DFT results

Formula, Space group, System, Method, Remark, Highest Γ-point phonon frequency [cm^-1]
L12 MnNi3, Pm-3m, +2% uniaxial strain along [110], HSE06 hybrid DFT, without LO-TO splitting, 289
ZnCd3Ca2O6, C2, -, GGA-PBEsol, without LO-TO splitting, 589
HgSbP, Cm, -1.6% strain applied along the [010] axis, r2SCAN+D3(BJ), without LO-TO splitting, 360
Lu6As2PSb3, C2/m, at the lattice parameters of La6As2PSb3, GGA-PBEsol, without LO-TO splitting, 169